Q: What does PBEsol on HSE06 geometries give for Mg on Si's site next to vanadium (V, which isn't a vacancy) on Si's site in 4H-SiC (P63mc) (4H polytype, charge +1, spin 1, on the hexagonal site of Si and the quasi-cubic site of Si, about Cs symmetry, nucleus: Si with 4 C at 1.85 to 1.88 Å, 1.85 Å from the atom with the most spin, mean of 2 alike) (remark: the isotropic part lacks core polarization)?
A: The ²⁹Si isotropic hyperfine coupling constant is 7.70 MHz and the ²⁹Si anisotropic hyperfine parameter b (with A∥ = a + 2b) is -0.41 MHz.